DFT results

At the PBEsol level, In$_{2}$Al$_{2}$PAs$_{3}$ (P-4m2) shows a reciprocal of the direction-averaged inverse hole effective mass of 0.149 m_e.

According to HSE06, a 2D slab of Ge$_{2}$ZrF$_{8}$ (C2/m) (1 layer) has a theoretical E$_{g}$ (direct) of 6.007 eV.

According to PET-OMat-S (machine-learned potential), the neutral point defect V$_{\mathrm{Zr}}$ in Hf$_{3}$Zr$_{3}$GaBi$_{2}$ (P-62m) (27-atom cell, from the pure elements) has an E$_{f}$ of 2.3 eV.

At the LDA level, Ta substituting for Np in NpH2 (Fm-3m) (1 in 16) (remark: not the ground state) shows a D(E) averaged from about 0.4 eV below to about 0.4 eV above E$_{F}$ of 1.577 states/eV per atom, a near-E$_{F}$ spin polarization of 78.57 %, a net μ$_{spin}$ per cell of 56.12 μB and a largest single-site spin moment (m$_{max}$) of 2.817 μB.